DFT results

Within binary-encounter-Bethe (BEB) theory on Hartree-Fock orbitals with an ωB97M-V threshold, gaseous ReO3H (name: hydridotrioxorhenium) (remark: not checked against measurements; Hartree-Fock's electronic state may differ from DFT's) is found to have an electron-impact ionization rate coefficient (Maxwellian electrons, kT = 2 eV) of 3.6e-17 m³/s, an electron-impact ionization rate coefficient (Maxwellian electrons, kT = 3 eV) of 5.1e-16 m³/s, an electron-impact ionization rate coefficient (Maxwellian electrons, kT = 5 eV) of 5.2e-15 m³/s and an electron-impact ionization rate coefficient (Maxwellian electrons, kT = 10 eV) of 3.7e-14 m³/s.

gaseous FeS2 (name: iron disulfide) was studied in binary-encounter-Bethe (BEB) theory on Hartree-Fock orbitals with an ωB97M-V threshold (remark: not checked against measurements; its ionization threshold is unsure; Hartree-Fock's electronic state may differ from DFT's; a ground state's spin is unsure; spin-contaminated), where its electron-impact ionization rate coefficient (Maxwellian electrons, kT = 2 eV) equals 4.3e-16 m³/s, its electron-impact ionization rate coefficient (Maxwellian electrons, kT = 3 eV) equals 3.2e-15 m³/s, its electron-impact ionization rate coefficient (Maxwellian electrons, kT = 5 eV) equals 1.9e-14 m³/s and its electron-impact ionization rate coefficient (Maxwellian electrons, kT = 10 eV) equals 8.5e-14 m³/s.

Within binary-encounter-Bethe (BEB) theory on Hartree-Fock orbitals with an ωB97M-V threshold, gaseous MnO3Cl (name: chlorotrioxomanganese) (remark: not checked against measurements; its ionization threshold is unsure; Hartree-Fock's electronic state may differ from DFT's) is found to have an electron-impact ionization rate coefficient (Maxwellian electrons, kT = 2 eV) of 7.1e-17 m³/s, an electron-impact ionization rate coefficient (Maxwellian electrons, kT = 3 eV) of 8.2e-16 m³/s, an electron-impact ionization rate coefficient (Maxwellian electrons, kT = 5 eV) of 7.1e-15 m³/s and an electron-impact ionization rate coefficient (Maxwellian electrons, kT = 10 eV) of 4.7e-14 m³/s.

gaseous ZnF(NH2) (name: amidofluorozinc) was studied in binary-encounter-Bethe (BEB) theory on Hartree-Fock orbitals with an ωB97M-V threshold (remark: not checked against measurements), where its electron-impact ionization rate coefficient (Maxwellian electrons, kT = 2 eV) equals 1e-16 m³/s, its electron-impact ionization rate coefficient (Maxwellian electrons, kT = 3 eV) equals 8.7e-16 m³/s, its electron-impact ionization rate coefficient (Maxwellian electrons, kT = 5 eV) equals 6e-15 m³/s and its electron-impact ionization rate coefficient (Maxwellian electrons, kT = 10 eV) equals 3.4e-14 m³/s.

gaseous Htfac (name: trifluoroacetylacetone (enol)) was studied in binary-encounter-Bethe (BEB) theory on Hartree-Fock orbitals with an ωB97M-V threshold (remark: not checked against measurements), where its electron-impact ionization rate coefficient (Maxwellian electrons, kT = 2 eV) equals 1.4e-16 m³/s, its electron-impact ionization rate coefficient (Maxwellian electrons, kT = 3 eV) equals 1.3e-15 m³/s, its electron-impact ionization rate coefficient (Maxwellian electrons, kT = 5 eV) equals 1e-14 m³/s and its electron-impact ionization rate coefficient (Maxwellian electrons, kT = 10 eV) equals 6.7e-14 m³/s.

Within binary-encounter-Bethe (BEB) theory on Hartree-Fock orbitals with an ωB97M-V threshold, gaseous CFI2 (name: fluorodiiodomethyl radical) (remark: not checked against measurements) is found to have an electron-impact ionization rate coefficient (Maxwellian electrons, kT = 2 eV) of 5.9e-16 m³/s, an electron-impact ionization rate coefficient (Maxwellian electrons, kT = 3 eV) of 4.1e-15 m³/s, an electron-impact ionization rate coefficient (Maxwellian electrons, kT = 5 eV) of 2.3e-14 m³/s and an electron-impact ionization rate coefficient (Maxwellian electrons, kT = 10 eV) of 1e-13 m³/s.

gaseous AsH(NH2) (name: amidohydridoarsenic) was studied in binary-encounter-Bethe (BEB) theory on Hartree-Fock orbitals with an ωB97M-V threshold (remark: not checked against measurements), where its electron-impact ionization rate coefficient (Maxwellian electrons, kT = 2 eV) equals 5e-16 m³/s, its electron-impact ionization rate coefficient (Maxwellian electrons, kT = 3 eV) equals 2.8e-15 m³/s, its electron-impact ionization rate coefficient (Maxwellian electrons, kT = 5 eV) equals 1.4e-14 m³/s and its electron-impact ionization rate coefficient (Maxwellian electrons, kT = 10 eV) equals 5.9e-14 m³/s.

gaseous In(NEtMe)2 (name: bis(ethylmethylamido)indium) was studied in binary-encounter-Bethe (BEB) theory on Hartree-Fock orbitals with an ωB97M-V threshold (remark: not checked against measurements; its ionization threshold is unsure), where its electron-impact ionization rate coefficient (Maxwellian electrons, kT = 2 eV) equals 1.1e-15 m³/s, its electron-impact ionization rate coefficient (Maxwellian electrons, kT = 3 eV) equals 6.4e-15 m³/s, its electron-impact ionization rate coefficient (Maxwellian electrons, kT = 5 eV) equals 3.6e-14 m³/s and its electron-impact ionization rate coefficient (Maxwellian electrons, kT = 10 eV) equals 1.7e-13 m³/s.

gaseous PH(tBu) (name: (tert-butyl)hydridophosphorus) was studied in binary-encounter-Bethe (BEB) theory on Hartree-Fock orbitals with an ωB97M-V threshold (remark: not checked against measurements), where its electron-impact ionization rate coefficient (Maxwellian electrons, kT = 2 eV) equals 4.5e-16 m³/s, its electron-impact ionization rate coefficient (Maxwellian electrons, kT = 3 eV) equals 3.2e-15 m³/s, its electron-impact ionization rate coefficient (Maxwellian electrons, kT = 5 eV) equals 2e-14 m³/s and its electron-impact ionization rate coefficient (Maxwellian electrons, kT = 10 eV) equals 1e-13 m³/s.

Within binary-encounter-Bethe (BEB) theory on Hartree-Fock orbitals with an ωB97M-V threshold, gaseous CF3CH2OH (name: 2,2,2-trifluoroethanol) (remark: not checked against measurements) is found to have an electron-impact ionization rate coefficient (Maxwellian electrons, kT = 2 eV) of 3.4e-17 m³/s, an electron-impact ionization rate coefficient (Maxwellian electrons, kT = 3 eV) of 4.2e-16 m³/s, an electron-impact ionization rate coefficient (Maxwellian electrons, kT = 5 eV) of 4.1e-15 m³/s and an electron-impact ionization rate coefficient (Maxwellian electrons, kT = 10 eV) of 3.2e-14 m³/s.

gaseous RhCp(CO) (name: carbonyl(cyclopentadienyl)rhodium) was studied in binary-encounter-Bethe (BEB) theory on Hartree-Fock orbitals with an ωB97M-V threshold (remark: not checked against measurements; Hartree-Fock's electronic state may differ from DFT's; a ground state's spin is unsure), where its electron-impact ionization rate coefficient (Maxwellian electrons, kT = 2 eV) equals 1.1e-15 m³/s, its electron-impact ionization rate coefficient (Maxwellian electrons, kT = 3 eV) equals 5.9e-15 m³/s, its electron-impact ionization rate coefficient (Maxwellian electrons, kT = 5 eV) equals 3e-14 m³/s and its electron-impact ionization rate coefficient (Maxwellian electrons, kT = 10 eV) equals 1.3e-13 m³/s.

gaseous BCl2Br (name: bromodichloroborane) was studied in binary-encounter-Bethe (BEB) theory on Hartree-Fock orbitals with an ωB97M-V threshold (remark: not checked against measurements), where its electron-impact ionization rate coefficient (Maxwellian electrons, kT = 2 eV) equals 1.8e-16 m³/s, its electron-impact ionization rate coefficient (Maxwellian electrons, kT = 3 eV) equals 1.8e-15 m³/s, its electron-impact ionization rate coefficient (Maxwellian electrons, kT = 5 eV) equals 1.4e-14 m³/s and its electron-impact ionization rate coefficient (Maxwellian electrons, kT = 10 eV) equals 7.7e-14 m³/s.

Within binary-encounter-Bethe (BEB) theory on Hartree-Fock orbitals with an ωB97M-V threshold, gaseous Zr(NCO)(OMe)3 (name: (isocyanato)trimethoxozirconium) (remark: not checked against measurements; Hartree-Fock's electronic state may differ from DFT's) is found to have an electron-impact ionization rate coefficient (Maxwellian electrons, kT = 2 eV) of 2.9e-16 m³/s, an electron-impact ionization rate coefficient (Maxwellian electrons, kT = 3 eV) of 2.7e-15 m³/s, an electron-impact ionization rate coefficient (Maxwellian electrons, kT = 5 eV) of 2e-14 m³/s and an electron-impact ionization rate coefficient (Maxwellian electrons, kT = 10 eV) of 1.2e-13 m³/s.

gaseous Sr(OH)2 (name: dihydroxostrontium) was studied in binary-encounter-Bethe (BEB) theory on Hartree-Fock orbitals with an ωB97M-V threshold (remark: not checked against measurements), where its electron-impact ionization rate coefficient (Maxwellian electrons, kT = 2 eV) equals 3.4e-16 m³/s, its electron-impact ionization rate coefficient (Maxwellian electrons, kT = 3 eV) equals 2.4e-15 m³/s, its electron-impact ionization rate coefficient (Maxwellian electrons, kT = 5 eV) equals 1.3e-14 m³/s and its electron-impact ionization rate coefficient (Maxwellian electrons, kT = 10 eV) equals 6.1e-14 m³/s.

Within binary-encounter-Bethe (BEB) theory on Hartree-Fock orbitals with an ωB97M-V threshold, gaseous Ta(OEt)2 (name: diethoxotantalum) (remark: not checked against measurements; Hartree-Fock's electronic state may differ from DFT's; a ground state's spin is unsure) is found to have an electron-impact ionization rate coefficient (Maxwellian electrons, kT = 2 eV) of 1.3e-15 m³/s, an electron-impact ionization rate coefficient (Maxwellian electrons, kT = 3 eV) of 6.8e-15 m³/s, an electron-impact ionization rate coefficient (Maxwellian electrons, kT = 5 eV) of 3.2e-14 m³/s and an electron-impact ionization rate coefficient (Maxwellian electrons, kT = 10 eV) of 1.4e-13 m³/s.

gaseous SiHF2 (name: difluorosilyl radical) was studied in binary-encounter-Bethe (BEB) theory on Hartree-Fock orbitals with an ωB97M-V threshold (remark: not checked against measurements), where its electron-impact ionization rate coefficient (Maxwellian electrons, kT = 2 eV) equals 9.9e-17 m³/s, its electron-impact ionization rate coefficient (Maxwellian electrons, kT = 3 eV) equals 7.1e-16 m³/s, its electron-impact ionization rate coefficient (Maxwellian electrons, kT = 5 eV) equals 4.6e-15 m³/s and its electron-impact ionization rate coefficient (Maxwellian electrons, kT = 10 eV) equals 2.6e-14 m³/s.

Within binary-encounter-Bethe (BEB) theory on Hartree-Fock orbitals with an ωB97M-V threshold, gaseous Al(SiH3)Cl2 (name: dichloro(silyl)aluminium) (remark: not checked against measurements) is found to have an electron-impact ionization rate coefficient (Maxwellian electrons, kT = 2 eV) of 2.5e-16 m³/s, an electron-impact ionization rate coefficient (Maxwellian electrons, kT = 3 eV) of 2.4e-15 m³/s, an electron-impact ionization rate coefficient (Maxwellian electrons, kT = 5 eV) of 1.8e-14 m³/s and an electron-impact ionization rate coefficient (Maxwellian electrons, kT = 10 eV) of 9.5e-14 m³/s.

Within binary-encounter-Bethe (BEB) theory on Hartree-Fock orbitals with an ωB97M-V threshold, gaseous WO2Br2 (name: dibromodioxotungsten) (remark: not checked against measurements; Hartree-Fock's electronic state may differ from DFT's) is found to have an electron-impact ionization rate coefficient (Maxwellian electrons, kT = 2 eV) of 1.5e-16 m³/s, an electron-impact ionization rate coefficient (Maxwellian electrons, kT = 3 eV) of 1.7e-15 m³/s, an electron-impact ionization rate coefficient (Maxwellian electrons, kT = 5 eV) of 1.4e-14 m³/s and an electron-impact ionization rate coefficient (Maxwellian electrons, kT = 10 eV) of 8e-14 m³/s.

gaseous AlMe2(AsH3) (name: (arsine)dimethylaluminium) was studied in binary-encounter-Bethe (BEB) theory on Hartree-Fock orbitals with an ωB97M-V threshold (remark: not checked against measurements), where its electron-impact ionization rate coefficient (Maxwellian electrons, kT = 2 eV) equals 1.9e-15 m³/s, its electron-impact ionization rate coefficient (Maxwellian electrons, kT = 3 eV) equals 8.1e-15 m³/s, its electron-impact ionization rate coefficient (Maxwellian electrons, kT = 5 eV) equals 3.4e-14 m³/s and its electron-impact ionization rate coefficient (Maxwellian electrons, kT = 10 eV) equals 1.3e-13 m³/s.

gaseous InH2(NH3) (name: amminedihydridoindium) was studied in binary-encounter-Bethe (BEB) theory on Hartree-Fock orbitals with an ωB97M-V threshold (remark: not checked against measurements), where its electron-impact ionization rate coefficient (Maxwellian electrons, kT = 2 eV) equals 1.2e-15 m³/s, its electron-impact ionization rate coefficient (Maxwellian electrons, kT = 3 eV) equals 5.2e-15 m³/s, its electron-impact ionization rate coefficient (Maxwellian electrons, kT = 5 eV) equals 2.1e-14 m³/s and its electron-impact ionization rate coefficient (Maxwellian electrons, kT = 10 eV) equals 7.7e-14 m³/s.

gaseous Nb(NtBu)(NEt2)3 (name: (tert-butylimido)tris(diethylamido)niobium (TBTDEN)) was studied in binary-encounter-Bethe (BEB) theory on Hartree-Fock orbitals with an ωB97M-V threshold (remark: not checked against measurements; Hartree-Fock's electronic state may differ from DFT's), where its electron-impact ionization rate coefficient (Maxwellian electrons, kT = 2 eV) equals 1.5e-15 m³/s, its electron-impact ionization rate coefficient (Maxwellian electrons, kT = 3 eV) equals 1.1e-14 m³/s, its electron-impact ionization rate coefficient (Maxwellian electrons, kT = 5 eV) equals 6.8e-14 m³/s and its electron-impact ionization rate coefficient (Maxwellian electrons, kT = 10 eV) equals 3.6e-13 m³/s.

gaseous GaClBr2 (name: dibromochlorogallium) was studied in binary-encounter-Bethe (BEB) theory on Hartree-Fock orbitals with an ωB97M-V threshold (remark: not checked against measurements), where its electron-impact ionization rate coefficient (Maxwellian electrons, kT = 2 eV) equals 2.5e-16 m³/s, its electron-impact ionization rate coefficient (Maxwellian electrons, kT = 3 eV) equals 2.4e-15 m³/s, its electron-impact ionization rate coefficient (Maxwellian electrons, kT = 5 eV) equals 1.8e-14 m³/s and its electron-impact ionization rate coefficient (Maxwellian electrons, kT = 10 eV) equals 9.4e-14 m³/s.

Within binary-encounter-Bethe (BEB) theory on Hartree-Fock orbitals with an ωB97M-V threshold, gaseous BH3(OH2) (name: aquatrihydridoboron) (remark: not checked against measurements) is found to have an electron-impact ionization rate coefficient (Maxwellian electrons, kT = 2 eV) of 1.1e-16 m³/s, an electron-impact ionization rate coefficient (Maxwellian electrons, kT = 3 eV) of 1e-15 m³/s, an electron-impact ionization rate coefficient (Maxwellian electrons, kT = 5 eV) of 7.1e-15 m³/s and an electron-impact ionization rate coefficient (Maxwellian electrons, kT = 10 eV) of 3.8e-14 m³/s.

Within binary-encounter-Bethe (BEB) theory on Hartree-Fock orbitals with an ωB97M-V threshold, gaseous GeBrI3 (name: bromotriiodogermane) (remark: not checked against measurements) is found to have an electron-impact ionization rate coefficient (Maxwellian electrons, kT = 2 eV) of 8.7e-16 m³/s, an electron-impact ionization rate coefficient (Maxwellian electrons, kT = 3 eV) of 6.9e-15 m³/s, an electron-impact ionization rate coefficient (Maxwellian electrons, kT = 5 eV) of 4.1e-14 m³/s and an electron-impact ionization rate coefficient (Maxwellian electrons, kT = 10 eV) of 1.9e-13 m³/s.

gaseous Mn(MeCp)(CO) (name: carbonyl(methylcyclopentadienyl)manganese) was studied in binary-encounter-Bethe (BEB) theory on Hartree-Fock orbitals with an ωB97M-V threshold (remark: not checked against measurements; Hartree-Fock's electronic state may differ from DFT's), where its electron-impact ionization rate coefficient (Maxwellian electrons, kT = 2 eV) equals 1e-15 m³/s, its electron-impact ionization rate coefficient (Maxwellian electrons, kT = 3 eV) equals 5.6e-15 m³/s, its electron-impact ionization rate coefficient (Maxwellian electrons, kT = 5 eV) equals 2.8e-14 m³/s and its electron-impact ionization rate coefficient (Maxwellian electrons, kT = 10 eV) equals 1.3e-13 m³/s.

Within binary-encounter-Bethe (BEB) theory on Hartree-Fock orbitals with an ωB97M-V threshold, gaseous CoBr2 (name: cobalt dibromide) (remark: not checked against measurements; Hartree-Fock's electronic state may differ from DFT's) is found to have an electron-impact ionization rate coefficient (Maxwellian electrons, kT = 2 eV) of 2.9e-16 m³/s, an electron-impact ionization rate coefficient (Maxwellian electrons, kT = 3 eV) of 2.6e-15 m³/s, an electron-impact ionization rate coefficient (Maxwellian electrons, kT = 5 eV) of 1.7e-14 m³/s and an electron-impact ionization rate coefficient (Maxwellian electrons, kT = 10 eV) of 8.3e-14 m³/s.

Within binary-encounter-Bethe (BEB) theory on Hartree-Fock orbitals with an ωB97M-V threshold, gaseous Si(SH)4 (name: tetrakis(sulfanyl)silane) (remark: not checked against measurements) is found to have an electron-impact ionization rate coefficient (Maxwellian electrons, kT = 2 eV) of 6e-16 m³/s, an electron-impact ionization rate coefficient (Maxwellian electrons, kT = 3 eV) of 4.8e-15 m³/s, an electron-impact ionization rate coefficient (Maxwellian electrons, kT = 5 eV) of 3e-14 m³/s and an electron-impact ionization rate coefficient (Maxwellian electrons, kT = 10 eV) of 1.4e-13 m³/s.

gaseous Ga(allyl)2 (name: bis(allyl)gallium) was studied in binary-encounter-Bethe (BEB) theory on Hartree-Fock orbitals with an ωB97M-V threshold (remark: not checked against measurements), where its electron-impact ionization rate coefficient (Maxwellian electrons, kT = 2 eV) equals 1.1e-15 m³/s, its electron-impact ionization rate coefficient (Maxwellian electrons, kT = 3 eV) equals 6.2e-15 m³/s, its electron-impact ionization rate coefficient (Maxwellian electrons, kT = 5 eV) equals 3.1e-14 m³/s and its electron-impact ionization rate coefficient (Maxwellian electrons, kT = 10 eV) equals 1.4e-13 m³/s.

gaseous GaH2 (name: gallium dihydride) was studied in binary-encounter-Bethe (BEB) theory on Hartree-Fock orbitals with an ωB97M-V threshold (remark: not checked against measurements), where its electron-impact ionization rate coefficient (Maxwellian electrons, kT = 2 eV) equals 3.8e-16 m³/s, its electron-impact ionization rate coefficient (Maxwellian electrons, kT = 3 eV) equals 2.1e-15 m³/s, its electron-impact ionization rate coefficient (Maxwellian electrons, kT = 5 eV) equals 1e-14 m³/s and its electron-impact ionization rate coefficient (Maxwellian electrons, kT = 10 eV) equals 4e-14 m³/s.

gaseous Bi(SiH3)2 (name: bis(silyl)bismuth) was studied in binary-encounter-Bethe (BEB) theory on Hartree-Fock orbitals with an ωB97M-V threshold (remark: not checked against measurements), where its electron-impact ionization rate coefficient (Maxwellian electrons, kT = 2 eV) equals 1.1e-15 m³/s, its electron-impact ionization rate coefficient (Maxwellian electrons, kT = 3 eV) equals 6.4e-15 m³/s, its electron-impact ionization rate coefficient (Maxwellian electrons, kT = 5 eV) equals 3.2e-14 m³/s and its electron-impact ionization rate coefficient (Maxwellian electrons, kT = 10 eV) equals 1.3e-13 m³/s.

Within binary-encounter-Bethe (BEB) theory on Hartree-Fock orbitals with an ωB97M-V threshold, gaseous CuCl(OH) (name: chloro(hydroxo)copper) (remark: not checked against measurements; Hartree-Fock's electronic state may differ from DFT's) is found to have an electron-impact ionization rate coefficient (Maxwellian electrons, kT = 2 eV) of 1.6e-16 m³/s, an electron-impact ionization rate coefficient (Maxwellian electrons, kT = 3 eV) of 1.5e-15 m³/s, an electron-impact ionization rate coefficient (Maxwellian electrons, kT = 5 eV) of 9.9e-15 m³/s and an electron-impact ionization rate coefficient (Maxwellian electrons, kT = 10 eV) of 5.2e-14 m³/s.

Within binary-encounter-Bethe (BEB) theory on Hartree-Fock orbitals with an ωB97M-V threshold, gaseous SiH (name: silylidyne radical) (remark: not checked against measurements) is found to have an electron-impact ionization rate coefficient (Maxwellian electrons, kT = 2 eV) of 6.2e-16 m³/s, an electron-impact ionization rate coefficient (Maxwellian electrons, kT = 3 eV) of 3.3e-15 m³/s, an electron-impact ionization rate coefficient (Maxwellian electrons, kT = 5 eV) of 1.4e-14 m³/s and an electron-impact ionization rate coefficient (Maxwellian electrons, kT = 10 eV) of 5.2e-14 m³/s.